First-principles data

harmonic transition-state theory on RPBE//rev-vdW-DF2 predicts that the reaction Ru(acac)2(CO)2* + O* → Ru(CH3C(O)CHC(CH2)O)(acac)(CO)2* + OH* on Ru(0001) precovered with 5.0 O per nm² (1.59 nm² cell, acac: acetylacetonate) (remark: may be too fast, as any rise to the separated fragments isn't counted) has a log10 of the forward rate constant in s⁻¹ (200 °C, per site at unit coverages) of 5.4, a log10 of the forward rate constant in s⁻¹ (300 °C, per site at unit coverages) of 6.7 and a log10 of the forward rate constant in s⁻¹ (400 °C, per site at unit coverages) of 7.7.
harmonic transition-state theory on r²SCAN+rVV10//rev-vdW-DF2 gives O split-off from the MoO2(acac)2 adsorbate, leaving MoO(acac)2* and O*, on Mo(110) precoated with 14.3 Zn per square nanometre (1.75 nm² cell, acac: acetylacetonate) (remark: the same calculation in rev-vdW-DF2 missed its lab check on clean surfaces' barriers; may be too fast, as any rise to the separated fragments isn't counted) a log10 of the forward rate constant in s⁻¹ (200 °C) of -2.1, a log10 of the forward rate constant in s⁻¹ (300 °C) of 0.4, a log10 of the forward rate constant in s⁻¹ (400 °C) of 2.2 and a log10 of the reaction probability per collision from the gas (300 °C) of 0.0.
harmonic transition-state theory on optB88-vdW//rev-vdW-DF2 predicts that HCOOH(ads) → HCOO(ads) + H(ads) on Ir(111) with 1.9 nm⁻² of preadsorbed hexafluoroacetylacetonate (1.61 nm² cell, hfac: hexafluoroacetylacetonate) (remark: the same calculation in rev-vdW-DF2 missed its lab check on clean surfaces' barriers) has a log10 of the forward rate constant in s⁻¹ (200 °C) of 9.2, a log10 of the forward rate constant in s⁻¹ (300 °C) of 9.8, a log10 of the forward rate constant in s⁻¹ (400 °C) of 10.3 and a log10 of the backward rate constant in s⁻¹ (300 °C, per site at unit coverages) of 5.1.
harmonic transition-state theory on r²SCAN+rVV10//rev-vdW-DF2 predicts that HCOOH(ads) → HCOO(ads) + H(ads) on the Rh(100) surface (remark: the same calculation in rev-vdW-DF2 missed its lab check on barriers) has a log10 of the forward rate constant in s⁻¹ (200 °C) of 10.4, a log10 of the forward rate constant in s⁻¹ (300 °C) of 10.9, a log10 of the forward rate constant in s⁻¹ (400 °C) of 11.2, a log10 of the backward rate constant in s⁻¹ (300 °C, per site at unit coverages) of 3.2 and a log10 of the reaction probability per collision from the gas (300 °C) of 0.0.